HSE06 predicts that an Ir atom occupying an Al lattice site (IrAl) in wurtzite AlN [P63mc] (charge -1, spin 3/2, about C3v symmetry, nucleus: Al with 4 N at 1.89 Å, 5.12 Å from the atom with the most spin) has a quadrupole coupling constant C_Q(²⁷Al) of 0.81 MHz, an electric field gradient asymmetry parameter of 0.00, a net spin within the atom's Voronoi cell of 0.004 electrons, a s-orbital spin population in the atom's PAW sphere of 0.001 electrons and a site-projected net spin of p character (PAW sphere) of 0.002 electrons. HSE06 gives interstitial Pt in α-Al2O3 [R-3c] (charge +1, spin 1/2, about C1 symmetry, nucleus: Al with 4 O at 1.75 to 1.95 Å and 1 Pt at 2.19 Å, 2.19 Å from the atom with the most spin) a quadrupole coupling constant C_Q(²⁷Al) of -13.1 MHz, an electric field gradient asymmetry parameter of 0.43, a net spin within the atom's Voronoi cell of -0.016 electrons, a s-orbital spin population in the atom's PAW sphere of -0.004 electrons, a site-projected net spin of p character (PAW sphere) of -0.005 electrons and a d-orbital spin population in the atom's PAW sphere of -0.002 electrons.